DFT results

With r2SCAN+U, we obtain for RbMgVCl6 (P312) a theoretical band gap of 1.58 eV.